Computed values

Compound, Symmetry, Case, Functional, Remark, Density of states within about 0.2 eV of the Fermi level [states/eV per atom]
CaMg5Ag2, Immm, "(100) surface, 7.2 Å film", AM05, -, 0.551
CuHf2Ge, P2_1/m, -, r2SCAN+D3(BJ)-ATM, -, 0.698
Cu2Au5, C2/c, "(001) slab, 7.3 Å thick film", HSE06, "doubtful: the cells may differ in a second way, such as a distortion that only some of them made, so their differences needn't come from the stated change", 0.250
SnCu2Sc2, P4/mbm, "(100) slab, 3.5 Å thick film", HSE06, -, 0.669
In2Te, Cmcm, "(100) slab, 8.7 Å thick film", HSE12s, -, 0.293
MgAuIn, -, "(110) film, about 9 Å thick", vdW-DF3-opt1, -, 0.405
Au2Ba8P, C2/m, "(100) slab, 19.9 Å thick film", r²SCAN, -, 0.910
Sc2Ag2C, R-3m, "(10-11) surface, 11.2 Å film", r2SCAN+rVV10, -, 0.503